Simulation summary

## Cu2HfS3 (space group C2/m), (110) surface, 7.2 Å film
DFT-HSE06 results
theoretical bandgap energy: 2.10 eV

## ZnCdMgS3 (space group Cm)
SevenNet-0 (machine-learned potential) results
Hill shear modulus: 21.47 GPa
polycrystalline Young's modulus (Hill): 57.30 GPa
polycrystalline Poisson's ratio ν (Hill average): 0.334